We ran PBE0-D3(BJ)/SMD//B3LYP-D4 on the aqueous cleavage of the Si-N bond of Si(CH3)(NH2)2-NHSiH3 (a cluster model of SiCN) by HF (3 further explicit waters, etchant at 1 mol/L, associative path) (remark: this method missed its lab check) and found that its Gibbs energy of the seventh transition state relative to the separated reactants (Si-N breaks, 25 °C) is 4.7 kJ/mol and its relative free energy of the product complex (PC) at 25 °C, with the sum of the isolated reactants set to zero is -62.3 kJ/mol.